{"formula": "hexagonal GaPtHf", "sg": "P63/mmc", "xc": "optB86b-vdW", "softest optical mode frequency at q = 0 (negative if unstable) [1/cm]": 52.01}
{"formula": "Zr4PdAg", "sg": "Cmmm", "xc": "EAM (force field)", "remark": "doubtful: it relaxed to a cell whose proportions differ from the given one's by over 8%", "arithmetic mean of the Voigt and Reuss shear moduli [GPa]": 25.44, "VRH-averaged elastic modulus E [GPa]": 71.33, "VRH Poisson's ratio": 0.402, "aggregate compressional wave velocity V_P [km s⁻¹]": 4.529, "S-wave velocity of the polycrystalline material [km s⁻¹]": 1.833, "θ_D from the mean sound velocity [K]": 223.4}
{"formula": "orthorhombic NiCu2W", "sg": "Pmmm", "xc": "SOGGA", "average volume per atom [Å3/atom]": 12.1}
{"formula": "trigonal TiHf2GeC4", "sg": "P3m1", "xc": "WC", "formation enthalpy [eV atom⁻¹]": -0.02}
{"formula": "orthorhombic TaSr2RbO5", "sg": "Immm", "xc": "DSH", "computed E_g (direct) [eV]": 6.573}
{"formula": "MnPd2Pb", "sg": "Fm-3m", "case": "+2.4% biaxial strain in the (001) plane, other dimensions held", "xc": "LAK", "net magnetic moment μ [Bohr magnetons per atom]": 1.12}
{"formula": "MgBe2SeS2", "sg": "Cc", "case": "-2.4% uniaxial strain along [001]", "xc": "SG4", "average volume per atom [Å3/atom]": 17.3}
{"formula": "BeAg2PbS4", "sg": "I-4", "xc": "HSE06 hybrid DFT", "computed band gap [eV]": 1.06}
{"formula": "orthorhombic Ru2V", "sg": "Immm", "case": "+1.6% biaxial (100) strain at constant perpendicular cell length", "xc": "r2SCAN meta-GGA", "softest optical mode frequency at q = 0 (negative if unstable) [1/cm]": 63.33}
{"formula": "hexagonal ordered GaTe0.5S0.5", "sg": "P63mc", "case": "+2.4% biaxial (0001) strain at constant perpendicular cell length", "xc": "DSH", "computed E_g (direct) [eV]": 1.807}
{"formula": "Pd3Zn", "sg": "Pm-3m", "xc": "WC", "softest optical mode frequency at q = 0 (negative if unstable) [1/cm]": 137.8}
{"formula": "monoclinic VSeBr", "sg": "P21/m", "xc": "HSE06+D3", "shortest Se–neighbor distance in the first coordination shell [angstrom]": 2.399, "maximum first-shell Se–neighbour separation r_max [angstrom]": 2.503}